Simulation summary

The scandium–hafnium complex (Sc_Al–Hf_Al) in w-AlN (charge -1, spin 1, about Cs symmetry, nucleus: Al with 4 N at 1.88 to 1.90 Å, 5.39 Å from the atom with the most spin, mean of 2 alike) was studied in DD-PBE0 on HSE06 geometries, where its ²⁷Al quadrupolar coupling constant equals 1.91 MHz and its ∫(ρ↑ − ρ↓) dV over the atom's Voronoi cell equals 0.003 electrons. The band of the Hf-Cl stretch of Cl bonded to Hf (mixed with the La-O stretch of O bonded to Hf and two La; one mode per cell) at the reacting site after the step HfCl4 → HfCl3* + Cl* on bare hexagonal La2O3(0001) (1.2 nm² cell) was studied in rev-vdW-DF2 (remark: other bonds also changed, which the equation doesn't show; the product may have lower forms), where its mean length of the bonds involved in the stretch equals 2.382 Å. The band of the N-H stretch of hydrogen-bonded NH bonded to two B and Si (one mode per cell) at the reacting site after the step N-H* + B2H6 → N-B2H5* + H2 on NH2/NH-terminated β-Si3N4(0001) (6.0 NH2 nm⁻², 6.0 NH nm⁻²) (1.5 nm² per periodic cell) was studied in rev-vdW-DF2 (remark: not checked against measurements; the product may have lower forms), where its infrared intensity per cell for polarization perpendicular to the surface equals 73 km/mol. Within PBEsol on rescaled r2SCAN geometries, a free-standing (110) nanofilm (thickness 0.72 nm) of cubic AlSc (Pm-3m, #221) (conduction along [1-10] at 300 K, 3 atomic planes thick) (remark: not checked against measurements) is found to have a ballistic conductance normalised to width of 5.36 G₀/nm, a ballistic Landauer conductance per cross-sectional area G/A of 0.585 ×10¹⁵ S/m², a ballistic conductance per unit area normalised by its bulk value of 1.53 and a (σ/τ)/(σ/τ)_bulk at equal constant τ of 1.03.